DFT results

Within binary-encounter-Bethe (BEB) theory on Hartree-Fock orbitals with an ωB97M-V threshold, gaseous IrMe(CO)3 (name: tricarbonyl(methyl)iridium) (remark: not checked against measurements; Hartree-Fock's electronic state may differ from DFT's) is found to have a σ_ion (total, electron impact, 10 eV) of 0.249 Å², a σ_ion (total, electron impact, 12 eV) of 0.898 Å², a σ_ion (total, electron impact, 15 eV) of 2.34 Å², a σ_ion (total, electron impact, 20 eV) of 5.07 Å², a σ_ion (total, electron impact, 30 eV) of 10.1 Å² and a σ_ion (total, electron impact, 50 eV) of 14.7 Å². Within r2SCAN+rVV10+SOC, P_S point defect in 1L Janus MoSSe (2H), free-standing (remark: such values missed their lab check) is found to have a (+/0) donor level above the valence band of -0.33 eV, a (+/0) donor level below the conduction band of 1.93 eV, a (+1/0) charge transition level relative to the vacuum level of -6.15 eV, a (0/-) acceptor level above the valence band of 0.65 eV, a (0/-) acceptor level below the conduction band of 0.95 eV and a (0/-1) charge transition level relative to the vacuum level of -5.16 eV.